DFT results

aqueous [Co(NH2OH)3(H2O)3]²⁺, octahedral, quartet, ligand bound by 1 O on N and 2 amine N, protonated at O on N ×2 and amine N; ligand, in any protonation state: hydroxylamine; ωB97M-V/SMD//B3LYP-D4 with no outer waters; IAO-derived charge on the cobalt atom 1.38 e; ⟨q$_{IAO}$(NH$_2$OH)⟩ per ligand 0.12 e; average intrinsic atomic orbital (IAO) charge per coordinated water molecule 0.09 e; IAO charge on the most positive H 0.437 e; Co atomic spin density 2.76
water-solvated [Co(C$_8$H$_4$O$_4$)(H$_2$O)$_5$] complex, octahedral, quartet, ligand bound by 1 carboxyl O; ligand, in any protonation state: phthalate; ωB97M-V/SMD//B3LYP-D4 with no outer waters; IAO-derived charge on the cobalt atom 1.42 e; intrinsic atomic orbital charge on the phthalate ligand -1.62 e; average intrinsic atomic orbital (IAO) charge per coordinated water molecule 0.04 e; IAO charge on the most positive H 0.434 e; Co atomic spin density 2.79
aqueous [Co(C7H3NO4)(H2O)3], distorted octahedral, quartet, ligand bound by 2 carboxyl O and 1 ring N; ligand, in any protonation state: dipicolinate; ωB97M-V/SMD//B3LYP-D4 with no outer waters; IAO-derived charge on the cobalt atom 1.41 e; intrinsic atomic orbital charge on the dipicolinate ligand -1.66 e; average intrinsic atomic orbital (IAO) charge per coordinated water molecule 0.08 e; IAO charge on the most positive H 0.437 e; Co atomic spin density 2.77